Calculated properties

Q: What does DFT (PBEsol) give for RbTiSe2 [C2/c, No. 15] (remark: doubtful: the gap is so narrow that the bands may be inverted)?
A: The direction-averaged hole mass mh (harmonic mean) is 2.895 m0.

Q: What does DFT (r2SCAN) give for BaCdH4F8 [F222, No. 22] (remark: doubtful)?
A: The direction-averaged hole mass mh (harmonic mean) is 4.926 m0.

Q: What does GAM give for C16H10ZnN4O2 [P-1] (-2.4% uniaxial strain along [100])?
A: The direction-averaged hole mass mh (harmonic mean) is 2.785 m0.

Q: What does r²SCAN+D3(BJ)-ATM give for GeH3Cl (chlorogermane) [Cmc21, No. 36] (at a pressure of 4 GPa) (remark: doubtful)?
A: The direction-averaged hole mass mh (harmonic mean) is 0.975 m0.

Q: What does DFT (PBEsol) give for wolframite-type gallium tantalate ((001) plane strained biaxially by +3%, remaining dimensions unchanged) (remark: doubtful)?
A: The direction-averaged hole mass mh (harmonic mean) is 2.465 m0.

Q: What does DFT (PBEsol) give for Bi2O2S [Pnnm] (+0.5% biaxial strain in the (100) plane) (remark: doubtful)?
A: The direction-averaged hole mass mh (harmonic mean) is 0.822 m0.

Q: What does MS2 give for LiGeBiTe3 [P3m1, No. 156]?
A: The direction-averaged hole mass mh (harmonic mean) is 0.288 m0.

Q: What does rVV10 give for SnFI [Pnma, No. 62]?
A: The direction-averaged hole mass mh (harmonic mean) is 1.067 m0, the Hill shear modulus is 8.81 GPa, the polycrystalline Young's modulus (Hill) is 23.93 GPa, the νH is 0.359 and the longitudinal wave speed cL in a polycrystal is 2.717 km s⁻¹.

Task: estimate the DFT (r2SCAN) result for CrP2 (chromium diphosphide) [P63/mmc, No. 194].
Answer: direction-averaged hole mass mh (harmonic mean) 0.680 m0, Hill shear modulus 76.55 GPa, polycrystalline Young's modulus (Hill) 196.3 GPa, C11 188.1 GPa and C12 107.2 GPa

Q: What does DFT-LDA give for beta-quartz silica (uniaxial strain ε = -0.8% along [0001]) (remark: doubtful)?
A: The direction-averaged hole mass mh (harmonic mean) is 2.361 m0.

Q: What does DFT (PBEsol) give for Ba4Zr3TiO12 [P4/mmm, No. 123] (at a pressure of 2 GPa) (remark: doubtful)?
A: The direction-averaged hole mass mh (harmonic mean) is 1.266 m0.

Task: estimate the r²SCAN+D3(BJ)-ATM result for C3H8ClNO4 [P21/c] (at 1 GPa) (remark: doubtful).
Answer: direction-averaged hole mass mh (harmonic mean) 4.635 m0

Q: What does revTPSS give for PbBi2Te2Se2 [P2/m, No. 10]?
A: The direction-averaged hole mass mh (harmonic mean) is 0.225 m0.

Task: estimate the r²SCAN+D3(BJ) result for InSeS [C2/m, No. 12].
Answer: direction-averaged hole mass mh (harmonic mean) 0.480 m0, Hill shear modulus 25.06 GPa, polycrystalline Young's modulus (Hill) 64.22 GPa and νH 0.281

Q: What does OFR2 give for scheelite-type yttrium orthovanadate [I41/a, No. 88] ((100) biaxial strain, ε = -1.2%) (remark: doubtful)?
A: The direction-averaged hole mass mh (harmonic mean) is 2.153 m0.

Q: What does r²SCAN+D3(BJ) give for In2O2ClBr [Pmm2, No. 25] (cell parameters taken from Tl2O2ClBr) (remark: doubtful)?
A: The direction-averaged hole mass mh (harmonic mean) is 2.219 m0.

Task: estimate the GLLB-SC result for PbBeZn2S4 [P3m1, No. 156].
Answer: direction-averaged hole mass mh (harmonic mean) 0.600 m0

Q: What does DFT (r2SCAN) give for Na4In4As3P [P1, No. 1]?
A: The direction-averaged hole mass mh (harmonic mean) is 0.472 m0.

Q: What does rSCAN give for CsNaTeSe [P3m1, No. 156]?
A: The direction-averaged hole mass mh (harmonic mean) is 1.554 m0.

Q: What does MGGAC give for O1-nickel dioxide [P-3m1, No. 164] (uniaxial strain ε = +0.8% along [1-100]) (remark: doubtful)?
A: The direction-averaged hole mass mh (harmonic mean) is 2.068 m0.

Task: estimate the rev-vdW-DF2 result for In2Si4O11 [P-1, No. 2] (remark: doubtful).
Answer: direction-averaged hole mass mh (harmonic mean) 6.206 m0

Task: estimate the DFT (PBEsol) result for Ba3SrNi4O8 [Imm2, No. 44] (remark: doubtful: the gap is so narrow that the bands may be inverted).
Answer: direction-averaged hole mass mh (harmonic mean) 1.144 m0

Q: What does SCAN give for CaLa2SnO6 [R-3, No. 148]?
A: The direction-averaged hole mass mh (harmonic mean) is 1.320 m0.

Task: estimate the DFT (PBEsol) result for Ba2LaNbO6 [C2/m, No. 12] (remark: doubtful).
Answer: direction-averaged hole mass mh (harmonic mean) 1.428 m0

Q: What does DFT (r2SCAN) give for YSc2AlN4 [C2/m, No. 12] ((010) biaxial strain, ε = -1%)?
A: The direction-averaged hole mass mh (harmonic mean) is 0.421 m0, the energy difference ΔE with respect to the unstrained lattice is 3.467 meV per atom and the average of the two in-plane principal stresses (tension taken as positive) is -4.561 GPa.

Task: estimate the DFT (r2SCAN) result for Ca2AuO2Cl [R-3m, No. 166] ((0001) biaxial strain, ε = +2%) (remark: doubtful).
Answer: direction-averaged hole mass mh (harmonic mean) 7.094 m0

Task: estimate the DFT (PBEsol) result for LiTiIrSn [F-43m, No. 216].
Answer: direction-averaged hole mass mh (harmonic mean) 0.801 m0, Hill shear modulus 73.83 GPa, polycrystalline Young's modulus (Hill) 191.6 GPa, C11 218.9 GPa and C12 127.1 GPa

Q: What does MGGAC give for KLi2LaBr6 [R3, No. 146] (remark: doubtful)?
A: The direction-averaged hole mass mh (harmonic mean) is 3.629 m0.

Task: estimate the AM05 result for Sc2GeO5 [C2/c, No. 15] (uniaxial strain ε = -2% along [010]) (remark: doubtful).
Answer: direction-averaged hole mass mh (harmonic mean) 2.902 m0

Task: estimate the DFT (r2SCAN) result for C6H16O14 [P-1, No. 2] (at a pressure of 2 GPa).
Answer: direction-averaged hole mass mh (harmonic mean) 1.708 m0

Task: estimate the GLLB-SC result for BeCd4S5 [I-4] (+2.25% biaxial strain in the (001) plane).
Answer: direction-averaged hole mass mh (harmonic mean) 0.483 m0

Task: estimate the DFT (r2SCAN) result for Bi2Si3O9 [P63/m, No. 176] (uniaxial strain ε = -1.2% along [1-100]).
Answer: direction-averaged hole mass mh (harmonic mean) 1.931 m0, energy difference ΔE with respect to the unstrained lattice 0.929 meV per atom and uniaxial stress (tension positive) -1.599 GPa